Compound	Space group	Case	Functional	Remark	Result
interstitial N at the coincidence interface of tetragonal MoSi2(110) with TiN(001)	-	lowest-energy site, one solute atom per 1.06 nm², 6:12 surface unit cell match, twist angle 1.7°, TiN strain 2.7% and -3.8%	DFT-r2SCAN	an idealized interface, with no sites tried inside the TiN	shortest N-Si distance from the solute 1.73 Å; shortest N-Ti distance from the solute 2.05 Å; Bader charge of the N solute -2.14 e; Voronoi volume of the N solute 10.0 Å³
singly coordinated O bonded to one Hf near the a-HfO2/monolayer MoS2 interface	-	1.4 Å into the amorphous HfO2 from interface 1, total charge 0, reaction: O-H + H′2 → O-H′ + HH′	RPBE	one path at one site in one model; more than one step, with one saddle converged; not checked against measurements	energy of the transition state relative to the neutral passivated site alone and H2 in the gas 1.98 eV
reaction Co(iPr-amd)2* → Co(CH3CH(CH2)NC(CH3)NCH(CH3)CH3)(iPr-amd)* + H* on Co/Si-terminated CoSi(100) precovered with 2.6 CH3 per nm²	-	1.56 nm² cell, iPr-amd: N,N'-diisopropylacetamidinate	harmonic transition-state theory on optB88-vdW//rev-vdW-DF2	the same calculation in rev-vdW-DF2 missed its lab check on clean surfaces' barriers; may be too fast, as any rise to the separated fragments isn't counted	log10 of the reaction probability per collision from the gas (300 °C, if the layer doesn't block it) 0.0
NiSi	Pnma	P migration by the interstitial mechanism, at rest P takes a site of Si and pushes that atom out	RPBE on rescaled r²SCAN geometries	not checked against measurements; the lowest interstitial has a host atom off its site, which may take a high barrier to reach; in the undisturbed crystal it would dissolve less, bind to vacancies much more strongly and perhaps move faster; reaching this path from the most stable site may cost more	migration barrier for diffusion within the (001) plane (without zero-point energy) 1.63 eV; migration barrier for diffusion within the (001) plane (with zero-point energy from r2SCAN) 1.62 eV
an extra In atom in amorphous Zn2SiO4	-	charge +1, Fermi level at mid-gap, mean over cells' lowest sites	DD-PBE0 on r²SCAN geometries	not checked against measurements; a learned potential made the glass	solution energy (against a free In atom) -2.59 eV
non-polar orthorhombic (Pbcn) Hf0.5Zr0.5O2 with N on 1.56% of the anion sites and F on 1.56% of the anion sites	-	stress-free, Hf16Zr16O62NF SQS supercell, one configuration	r²SCAN+rVV10	not checked against measurements	energy relative to the polar Pca21 phase 95.9 meV per formula unit
OH-functionalized amorphous SiO2 (4.1 groups/nm²)	-	reaction O-H* + O-Sn(OMe)3* → (O)2Sn(OMe)2* + MeOH (later ligand exchange; following O-H* + Sn(OMe)4 → O-Sn(OMe)3* + MeOH; the grafted Sn is bonded to one O and one OH of the surface), simulation cell of area 1.45 nm²	r²SCAN+rVV10	one patch of a glass that a learned potential made	zero-point correction to the activation barrier -0.09 eV; zero-point correction to the reaction energy (to the separated products) -0.06 eV
O interstitial near the Al2O3/4H-SiC(0001) interface	-	0.4 Å into the amorphous Al2O3 from interface 2, the C face, (000-1), of 4H-SiC against Al2O3, bonded to 1 C + 2 Si at charge +2, bonded to 1 Al + 1 C at charge -2, Fermi level at the VBM of 4H-SiC, against O2 molecules	DFT-HSE06	one site in one model; not checked against measurements	formation energy (charge +1) -1.65 eV; formation energy (charge 0) -2.08 eV